Si₃N₄(0001) (β phase, OH coverage: 6.0 nm⁻², NH coverage: 6.0 nm⁻²), recoil ejection of NH from the surface, single trajectory, recoil energy 11.47 eV, whole NH group kicked along the outward surface normal, 2 N–Si bonds to the surface, group's N atom 1.35 Å below the topmost atom, 1.50 nm² cell, 0 K
functional: r2SCAN molecular dynamics
kinetic energy of the NH centre-of-mass motion normal to the surface after 4.56 fs: 9.52 eV
kinetic energy of the NH centre-of-mass motion normal to the surface after 9.79 fs: 6.35 eV
kinetic energy of the NH centre-of-mass motion normal to the surface after 16.07 fs: 3.98 eV
kinetic energy of the NH centre-of-mass motion normal to the surface after 22.98 fs: 2.55 eV
kinetic energy of the NH centre-of-mass motion normal to the surface after 33.28 fs: 1.61 eV
kinetic energy of the NH centre-of-mass motion normal to the surface after 45.3 fs: 1.09 eV